Q: What does PET-OMat-S (machine-learned potential) give for a neutral C interstitial in HfVAl2 in P4/mmm (32-atom cell, from the pure elements)?
A: The formation energy is -0.01 eV.

Q: What does r2SCAN+rVV10 give for neutral Y$_{Nb}$ in As1 Nb1 O1 Y1 in P4/nmm (32-atom supercell, referenced to the pure elements) (remark: doubtful)?
A: The formation energy is 0.67 eV.

Task: estimate the DFT (LDA) result for neutral Ge$_{i}$ in Cl1 F1 Ge1 in P1 (36-atom supercell, referenced to the pure elements) (remark: doubtful: it includes the strain energy of another functional's geometry).
Answer: formation energy 1.42 eV

Q: What does DFT-PBEsol give for neutral V$_{Mn}$ in alpha-PbO2-type MnF$_2$ (24-site supercell, μ_F at the F-rich limit)?
A: The formation energy is -5.24 eV.

Task: estimate the DFT-PBEsol result for neutral V$_{O}$ (next to 3 Mn and 1 Ni) in inverse spinel NiMn$_2$O$_4$ in Imma (28-atom supercell, referenced to the pure elements).
Answer: formation energy 3.85 eV

Task: estimate the optB88-vdW result for neutral V$_{S}$ (9-fold site) in Bi2 O1 S2 in Cmc2$_1$ (30-atom supercell, referenced to the pure elements) (remark: doubtful: it includes the strain energy of another functional's geometry).
Answer: formation energy 2.31 eV

Q: What does DFT-r2SCAN give for neutral Cu$_{i}$ in Al1 As6 Ga6 P1 in R3m (42-atom supercell, referenced to the pure elements)?
A: The formation energy is 2.20 eV.

Task: estimate the SevenNet-l3i5 (machine-learned potential) result for neutral As$_{Sb}$ in Al1 As5 Ga6 Sb2 in I$\bar{4}$m2 (28-atom supercell, referenced to the pure elements).
Answer: formation energy -0.53 eV

Task: estimate the DFT-r2SCAN result for a neutral Ba vacancy (14-fold site) in Ba5Bi2O2 in P4/mmm (36-atom cell, from the pure elements) (remark: doubtful).
Answer: formation energy 4.34 eV

Q: What does DFT-PBEsol give for neutral V$_{Si}$ (site 1 of 3) in ordered Si$_{0.5}$Sn$_{0.5}$ in C2 (30-site supercell, μ_Sn at the Sn-rich limit) (remark: doubtful: a label or description may not fit the structure that was computed)?
A: The formation energy is 1.97 eV.

Q: What does DFT-HSE06 give for neutral V$_{O}$ (site 3 of 8) in Mo3 Na2 O16 Te3 in C2 (24-atom supercell, referenced to the pure elements)?
A: The formation energy is 2.44 eV.

Q: What does r2SCAN+rVV10 give for neutral v$_{Te}$ (site 6 of 8) in Mo2 Te8 V1 W1 in P3m1 (36-atom supercell, referenced to the pure elements)?
A: The formation energy is 0.42 eV.

Task: estimate the SCAN+rVV10 result for neutral H$_{i}$ in As1 Rh1 Zr1 in P31m (27-atom supercell, referenced to the pure elements) (remark: doubtful: it includes the strain energy of another functional's geometry).
Answer: formation energy 0.53 eV

Task: estimate the PET-MAD-S 1.6 (machine-learned potential) result for neutral Cu$_{Al}$ in Al1 Cu1 Pd1 Rh1 in F$\bar{4}$3m (32-atom supercell, referenced to the pure elements).
Answer: formation energy 2.50 eV

Task: estimate the DFT-HSE06 result for neutral Au$_{i}$ in Au3 La3 Zn8 in P$\bar{1}$ (28-atom supercell, referenced to the pure elements) (remark: doubtful: it includes the strain energy of another functional's geometry).
Answer: formation energy 0.98 eV

Q: What does DFT (LDA) give for neutral V$_{O}$ (next to 2 Ge and 1 Sn) in Ge2 Hf1 O8 Sn1 in C2/m (36-atom supercell, referenced to the pure elements) (remark: doubtful: it includes the strain energy of another functional's geometry)?
A: The formation energy is 4.49 eV.

Task: estimate the PET-MAD-S 1.6 (machine-learned potential) result for neutral Pt$_{Zn}$ in Al1 Pt1 Zn2 in P6$_3$/mmc (32-atom supercell, referenced to the pure elements).
Answer: formation energy -0.64 eV

Task: estimate the AM05 result for neutral Te$_{i}$ in Cd1 Hg2 Se1 Te2 in Imm2 (30-atom supercell, referenced to the pure elements) (remark: doubtful: it includes the strain energy of another functional's geometry).
Answer: formation energy 1.34 eV

Task: estimate the r2SCAN+D3(BJ) result for neutral V$_{O}$ (site 4 of 4) in Na4 O4 Ti1 in P$\bar{1}$ (36-atom supercell, referenced to the pure elements).
Answer: formation energy 6.03 eV

Q: What does SCAN+rVV10 give for neutral Co$_{Al}$ (next to 6 Al and 4 Co) in Al8 Co4 Sc1 in I4/mmm (26-atom supercell, referenced to the pure elements) (remark: doubtful: it includes the strain energy of another functional's geometry)?
A: The formation energy is 0.72 eV.

Q: What does SevenNet-0 (machine-learned potential) give for neutral O$_{i}$ in Al5 As6 In1 in P1 (36-atom supercell, referenced to the pure elements)?
A: The formation energy is -1.32 eV.

Task: estimate the DFT-PBEsol result for a neutral Se-on-Sn antisite in LaSnSe in P4/nmm (24-atom cell, from the pure elements) (remark: doubtful).
Answer: formation energy -1.00 eV

Task: estimate the SevenNet-0 (machine-learned potential) result for neutral V$_{Sn}$ in Al2 O5 Sn1 in Cmcm (48-atom supercell, referenced to the pure elements).
Answer: formation energy 9.06 eV

Task: estimate the r2SCAN+SOC result for neutral V$_{Bi}$ (site 1 of 2) in Bi2 Ge1 Te1 Y4 in P2/m (32-atom supercell, referenced to the pure elements) (remark: doubtful: it includes the strain energy of another functional's geometry).
Answer: formation energy 2.91 eV